oxygen interstitial (O_i) in the vicinity of the SiO₂–4H-SiC(1-100) interface, 0.0 Å into the 4H-SiC from interface 2, bonded to 2 Si at charge +1, bonded to 2 Si at charge -2 by HSE06 hybrid DFT (remark: one site in one model; one charge is only metastable; its rebonding leaves an atom further out short of a bond; the defect moves or rebonds away from this site; its depth differs with its charge; this method missed its lab check; includes rebonding) → ε_vert(-1 → 0) − E_VBM of 4H-SiC 0.93 eV, E(q = 0, geometry of q = -1) − E(q = 0, relaxed geometry) 2.60 eV, mass-weighted distortion ΔQ (0/-1) 5.2 amu^½ Å